{"compound": "dissociation of adsorbed N2H4 into NH2NH* and H* on Ru(0001) bearing 1.3 2,4-dimethylpentadienyl per nm²", "system": "1.59 nm² cell, dmpd: 2,4-dimethylpentadienyl", "method": "optB88-vdW//rev-vdW-DF2", "remark": "the same calculation in rev-vdW-DF2 missed its lab check on clean surfaces' barriers; any barrier to entering the layer is left out", "energy of the activated complex relative to the reactant in the gas phase [eV]": -0.52}